DD-PBE0 on HSE06 geometries gives Zn on Al's site next to Zn on Al's site in wurtzite AlN in P63mc (charge -1, spin 1/2, about Cs symmetry, nucleus: N with 3 Al at 1.85 to 1.87 Å and 1 Zn at 2.04 Å, 3.12 Å from the atom with the most spin) an isotropic ¹⁴N hfcc of 8.07 MHz, a dipolar hyperfine coupling T of ¹⁴N (A∥ = A_iso + 2T) of 6.32 MHz, a CQ(¹⁴N) of 1.36 MHz and a local spin population from Voronoi analysis of 0.121 electrons.